Calculated properties

Formula  System  Theory  Remark  C_Q(¹⁷O) [MHz]
low-density a-InGaZnO4 (ρ = 5.53 g/cm³)  O atom (bonded to 2 In and 1 Ga; 3.15 Å from the defect) at interstitial H (charge -1; as H on metal; nearest metals In at 1.9 Å, In at 2.3 Å, Ga at 3.2 Å, In at 3.2 Å and In at 3.3 Å)  HSE06 on r2SCAN geometries  such values missed their lab check; a learned potential made the glass; usually not the lowest form at this charge  4.95